Calculations on the elementary step Mo(PF2)(PF3)3* + * → Mo(PF3)3* + PF2* on Mo(110) with rev-vdW-DF2 yield a breaking Mo-P bond distance at the TS of 3.77 Å, a ν_imag of the transition state (magnitude, slab frozen) of 22 cm^-1, a net Bader charge of the adsorbate at the transition state of -1.42 e and a zero-point vibrational energy correction to the forward reaction barrier of -0.03 eV.
Calculations on substitutional Sb at the Sc site 4.9 Å below the Al/Sc-terminated Al3Sc(111) surface with rev-vdW-DF2 (remark: this method missed its lab check on pure metals) yield a reaction energy of Sb-for-Sc substitution by SbH3 gas, with 3/2 H2(g) and solid Sc as by-products of 2.25 eV.
Calculations on cubic ZrCu2Zn [Fm-3m, No. 225] (r2SCAN-optimized geometry) with DFT (r2SCAN) yield an average Fermi velocity of 6.14 ×10⁵ m/s.
With hybrid DFT (HSE06), we obtain for a near-interface C dangling bond (three C–Si back bonds) in polar-face 4H-SiC/SiO2 after H addition (0.9 Å from the SiO2/4H-SiC(000-1) C-face interface (interface 2), on the 4H-SiC side) (remark: one site in one model; a lower structure may be missing; this method missed its lab check) a ΔE_r for passivation at E_F = (E_c + E_v)/2 of 4H-SiC (atoms exchanged with H2 molecules, negative = exothermic) of -2.07 eV.
Calculations on an O atom (neighbours Ga at 1.85 Å (which has 5 O), Ga at 1.86 Å (4 O), Zn at 2.11 Å (5 O)) in a-InGaZnO4 (quenched sample no. 3, free of defects, convolved with a 1 eV broadening function, energies calibrated on the observed peak of ZnO) with r²SCAN with half a core hole (remark: not checked against measurements; a learned potential made the glass) yield an O K-edge XAS peak cross-section (1st of 2 peaks) of 1.01 Mb and an O K-edge absorption cross section at the 2nd of 2 peaks of 1.30 Mb.
Calculations on a hafnium substitutional on tungsten in 2H-WS2 with DD-RSH-CAM yield a highest stable defect charge state of 0.00 e and a lowest stable charge state q of -2 e.
Calculations on Mo(CO)6 adsorbed on a full inhibitor layer of iodoethane (bound by EtI + H* → C2H5* + HI; 4.5 per nm²), less one molecule per cell, on amorphous Al2O3 with 7.2 OH per nm² (1.11 nm² cell, gas at 10 Pa) with transition-state theory on optB88-vdW//r²SCAN+rVV10 (remark: not checked against measurements; one patch of a glass that a learned potential made; the slab has a lower form; with estimated vibrations) yield a base-10 logarithm of the equilibrium fractional coverage of the intact adsorbate at 250 °C, without reactions of -6.2.
Calculations on a Zn atom (bonded to 3 O; to 4 O without the defect; 3.18 Å from the defect) at an O vacancy holding two H (charge +2; as one H on metal and a hydroxyl; the missing O was bonded to 1 In, 1 Ga and 1 Zn; nearest metals Zn at 1.7 Å, Ga at 2.0 Å, In at 2.8 Å, Zn at 3.3 Å and Zn at 3.3 Å) in amorphous In-Ga-Zn-O (In:Ga:Zn = 5:1:6) with DFT (r2SCAN) (remark: not checked against measurements; a learned potential made the glass; without the cell's charged background, about 0.2 eV higher per unit of positive charge; with the core hole its sign may differ) yield an initial-state contribution to the Zn 1s binding energy shift from the average over Zn atoms in the defect-free film of 0.65 eV and an initial-state zinc 1s core-electron binding energy minus that of the same atom without the defect of 0.22 eV.
With DD-r²SCAN, we obtain for Sc on Ga's site in wurtzite GaN [P63mc] (in its lowest form at each charge) (remark: not checked against measurements) a lowest eigenvalue of the elastic dipole tensor in charge state 0 (positive for lattice expansion) of 5.5 eV, a middle principal value of the elastic dipole tensor P_ij at q = 0 (positive = expands the crystal) of 8.5 eV and a largest principal value of the elastic dipole tensor in charge state 0 (positive for lattice expansion) of 8.5 eV.
Calculations on a surface Al atom (bonded to 6 Ru and 3 Al, and to Cl of the adsorbate; level with the adsorbate-free surface's top heavy atom) beside reacted SiCl4 (split into Cl2Si (on Ru) and 2 × Cl (on Al and Ru)) on clean RuAl(110) (adsorption density 1.00 nm⁻²) with RPBE ΔSCF on r²SCAN+rVV10 geometries (remark: its lab check passed, but had no case like this; other products may be lower) yield an Al 2p3/2 BE shift from the substrate signal of 0.72 eV.
Calculations on In/Ta co-substituted Pca2₁ HfO2 (In on 6.25% of cation sites, Ta on 6.25% of cation sites) (zero stress, single Hf28In2Ta2O64 SQS, lowest-energy unconstrained switching path found, 32 f.u. reversed) with DFT (r2SCAN) (remark: not checked against measurements) yield a switching barrier E_b of 62.3 meV per formula unit.
Calculations on an adlayer of tmeda on Ni-terminated δ-Ni2Si(100) (axes b < a < c) (1.05 nm² cell, tmeda: tetramethylethylenediamine) with rev-vdW-DF2 (remark: not checked against measurements) yield an average adsorption energy per adsorbate at a coverage of 1.0 nm⁻² (negative if bound) of -2.47 eV, an average adsorption energy per adsorbate at a coverage of 1.9 nm⁻² (negative if bound) of -1.76 eV and an average adsorption energy per adsorbate at a coverage of 2.9 nm⁻² (negative if bound) of -1.17 eV.
With scalar-relativistic r²SCAN, we obtain for the Na–Pb pair (neutral atoms, isolated) (for the lowest-energy unrestricted determinant found) a twice the total spin projection (2S_z) at 1.2 Å of 3, a twice the total spin projection (2S_z) at 1.3 Å of 3, a twice the total spin projection (2S_z) at 1.4 Å of 3, a twice the total spin projection (2S_z) at 1.5 Å of 3, a twice the total spin projection (2S_z) at 1.6 Å of 3 and a twice the total spin projection (2S_z) at 1.8 Å of 3.
With ωB97M-V//r²SCAN+rVV10, we obtain for the reaction PH3(g) + H* → PH2* + H2(g) (exchange with a surface group; the two bonds swap partners) at a surface Ge atom on H-terminated Ge(110) (1.36 nm² slab cell) (remark: not checked against measurements) a surface reaction barrier from the adsorbed reactant, E_act of 2.56 eV, an apparent activation energy (TS relative to the separated reactants) of 2.38 eV, a ΔE‡_rev (adsorbed products) of 2.67 eV and a max(E_j − E_i) over all states i and later states j of the reaction path, including the desorbed state of 2.56 eV.
With DFT (r2SCAN), we obtain for I trapped at a vacancy of Al in CuAl2 [I4/mcm] (I next to 4 Cu and 11 Al, including the vacancy's formation, I taken from HI with release of H2, removed Al referred to the pure element) (remark: not checked against measurements) a solution energy E_sol excluding zero-point energy of 2.86 eV and a zero-point-corrected energy of solution ΔE_sol of 2.87 eV.
Calculations on the Sn_Nb defect at the (11-20) 180° domain wall in R3c LiNbO3 (Y wall, defect charge -1, fractional position (0, 0, 0) in the non-polar parent's rhombohedral cell, areal density one defect per 82 Å²) with LDA on r²SCAN+rVV10 geometries (remark: not checked against measurements; uncorrected for its images' field, which can attract the wall) yield a trapping energy of the defect at the domain wall, positive if attractive of 0.098 eV and a magnitude of the defect energy difference between the two domains of 0.003 eV.
Calculations on the S–Ru pair (neutral atoms, isolated) (for the lowest-energy unrestricted determinant found) with scalar-relativistic r²SCAN yield a ⟨S²⟩(R = 2 Å) of 6.01.
With HSE06 + Boltzmann transport with a constant relaxation time, we obtain for hexagonal Zr5Sn3S [P6_3/mcm, No. 193] (r2SCAN-optimized geometry) (remark: the same calculation in r2SCAN missed its lab check on Hall coefficients for a constant mean free path; a component's sign depends on the scattering that is assumed; so anisotropic that a polycrystal's value can lie far from the mean) a low-field ordinary Hall constant at 295 K for a field applied along the a direction (positive if hole-like) of 6.64 ×10⁻¹⁰ m³/C, an ordinary Hall resistivity per unit field ρ_H/B at 295 K for weak B along c (negative for electron-like conduction) of 2.90 ×10⁻¹⁰ m³/C and a directionally averaged low-field Hall coefficient R_0 at T = 295 K of 5.39 ×10⁻¹⁰ m³/C.
With DFT (LDA), we obtain for Zn/Zr co-substituted wurtzite AlN with cation-site fractions of 16.7% Zn and 16.7% Zr ((0001) epitaxial film, -1% biaxial strain, alloy modeled by one Al32Zn8Zr8N48 SQS) (remark: not checked against measurements) a unit-cell edge length a of 3.168 Å and a unit-cell parameter c of 5.060 Å.
With transition-state theory on rev-vdW-DF2//r²SCAN+rVV10, we obtain for the reaction Br* + H* → HBr(g) (recombinative desorption) at two bonded surface atoms (Si-Br and C-H) on otherwise H-covered 4H-SiC(11-20) (1.07 nm² cell) (remark: r2SCAN+rVV10 missed its lab check on barriers; the products lie above the transition state; the saddle may be that of another motion) a log₁₀ of the first-order rate constant for barrier crossing at 1100 °C, in s⁻¹ of 2.4, a log₁₀ of the first-order rate constant for barrier crossing at 1350 °C, in s⁻¹ of 4.4 and a log₁₀ of the first-order rate constant for barrier crossing at 1600 °C, in s⁻¹ of 5.8.
Calculations on an Al atom (bonded to 3 O) of gaseous triisopropoxoaluminium (Al(OiPr)3) (isolated, in vacuum) with r²SCAN ΔSCF on r²SCAN+rVV10 geometries (remark: its lab check passed, but lacked some of these elements) yield a ΔE_B(Al 2p3/2) relative to Al bound to 3 Cl in AlCl3(g) of -2.78 eV, an initial-state component of the Al 2p3/2 binding energy shift with respect to Al coordinated by 3 Cl atoms in gaseous AlCl3 of -2.88 eV and a final-state effect on the Al 2p3/2 core-electron binding energy shift from Al bonded to 3 Cl in gaseous AlCl3 of 0.10 eV.
With HSE06 on r²SCAN geometries, we obtain for a Zn atom (bonded to 4 O; 2.41 Å from the defect) at an O vacancy holding two H (charge +2; as one H on metal and a hydroxyl; the missing O was bonded to 1 In, 1 Ga and 1 Zn; nearest metals Ga at 2.1 Å, Zn at 2.5 Å, In at 2.7 Å, Zn at 3.3 Å and Ga at 3.5 Å) in amorphous In-Ga-Zn-O (In:Ga:Zn = 1:3:6) (remark: such values missed their lab check; a learned potential made the glass; the sign means little, as η is near 1) a ⁶⁷Zn C_Q of 20.1 MHz.
Calculations on Ti(CH3)Cp2 adsorbed on Si-terminated C54-TiSi2(111) with rev-vdW-DF2 (remark: some starts fell apart, so it may be short-lived) yield a q_Bader(ads) of 0.31 e, a work-function difference between the surface with and without the adsorbate, one adsorbate per 1.82 nm² of -0.67 eV and a top harmonic vibrational frequency of the adsorbed species of 3159 cm^-1.
With B2GP-PLYP-D3(BJ)//ωB97X-D3(BJ), we obtain for the electron-impact fragmentation of MoOCl(OH) gas into the positive ion MoOCl⁺ and the negative ion OH⁻ (remark: not checked against measurements) a thermochemical threshold at 0 K of 11.07 eV.
With ωB97M-V/C-PCM//B3LYP-D4, we obtain for the aqueous cleavage of the B-O bond of B(OH)2-OPO(OH)2 (a cluster model of borophosphosilicate glass) by acid hydrolysis with H3O⁺ (3 extra explicit H2O, [etchant] = 1 M, associative alternative to the lowest pathway found) (remark: this method missed its lab check; probably too high, as the hydronium must stay beside the bond) an activation free energy at 25 °C (largest rise from the reactants or any earlier minimum) of 52.3 kJ mol⁻¹.
Calculations on the recoil ejection of Cl from the surface of α-quartz SiO2(0001) with 9.7 geminal silanols per nm², then modified (OH replaced by Cl: 0.7 per nm²) (Cl recoil perpendicular to and away from the surface, outermost site, 1 Cl–Si surface bond, cell area 1.44 nm², 0 K) with r²SCAN molecular dynamics (remark: not checked against measurements) yield a threshold recoil energy E_th of 6.12 eV and a threshold recoil energy as a multiple of the removal energy without relaxation of 1.21.
Calculations on V_O near the interface of SiO2 on Si0.75Ge0.25(110), Si0.75Ge0.25 lattice-matched in plane to Si (interface 2, depth 0.6 Å into a-SiO2, 2 silicon neighbors) with DFT (r2SCAN) (remark: one site in one model; shallow levels aren't counted) yield a stable charge state q for E_F anywhere in the Si0.75Ge0.25 band gap of 0.00 e.
With r²SCAN on HSE06 geometries, we obtain for a carbon substitutional on oxygen in monoclinic HfZrO4 [Pc, No. 7] (polar orthorhombic phase, Hf and Zr in alternate (001) planes, charge +1, spin 1/2, on the O site with 2 Hf and 2 Zr at a mean 2.19 Å, about C1 symmetry, nucleus: C with 1 O at 1.43 Å, 2 Zr at 2.23 to 2.26 Å and 2 Hf at 2.36 to 2.53 Å, part of the defect and with the most spin) (remark: this charge is never the stable one; in a test radical the isotropic part was over 25% off the all-electron value) an isotropic HFCC for ¹³C of 114 MHz and an axial component b of the carbon-13 hyperfine tensor (A∥ = a + 2b) of 64.4 MHz.
Calculations on the Zr–Rh pair (neutral atoms, isolated) (lowest electronic state found, classical scattering, repulsive part of the potential, vs. center-of-mass energy) with scalar-relativistic MP2 (remark: not checked against measurements; far from CCSD(T), as second order isn't enough) yield a diffusion cross section at 100 eV of 4.39 Å², a diffusion cross section at 300 eV of 2.98 Å², a diffusion cross section at 1000 eV of 1.76 Å² and a diffusion cross section at 3000 eV of 0.929 Å².
Calculations on asymmetric coincidence boundary in fcc Cu (Σ27, 35.4°, (1 -4 1)∥(-11 -4 5)) with an C interstitial (site ranked 22 of 65 by stability with a machine-learned interatomic potential (1 = most stable), 1.23 solute atoms/nm²) with PBEsol + Landauer transport (remark: the same calculation in r2SCAN missed its lab check on pure metals' clean boundaries) yield a solute-induced increase in specific grain boundary resistance of 0.111 fΩ m², a RA product of 0.279 fΩ m², an average electron reflection coefficient of 24.0 % and a ballistic Landauer conductance per unit area of 0.8613 ×10¹⁵ S/m².
With LAK on r²SCAN geometries, we obtain for a Ga atom (neighbours O at 1.79, 1.86, 1.89 and 1.90 Å; nearest metal Ga at 2.96 Å; 5.03 Å from the defect) at an O vacancy (charge +1; the missing O was bonded to 1 Ga and 2 Zn; nearest metals Zn at 1.6 Å, Zn at 2.0 Å, Ga at 2.8 Å, Ga at 3.2 Å and Ga at 3.4 Å) in amorphous gallium-zinc oxide (1:1 Ga:Zn) (remark: a learned potential made the glass; this form is never the stable one in HSE06) a s-channel spin population in the atom's projector augmented-wave sphere of 0.002 electrons, a l = 1 projected spin population in the atom's PAW augmentation sphere of 0.002 electrons and a spin-up minus spin-down d occupation in the atom's PAW sphere of 0.000 electrons.
Calculations on the electron-induced loss of a singly charged bromine cation from gas-phase InClBr leaving neutral InCl and 2 free electrons with PBE0-D3(BJ)//ωB97X-D3(BJ) (remark: not checked against measurements) yield a thermochemical threshold at 0 K of 13.23 eV.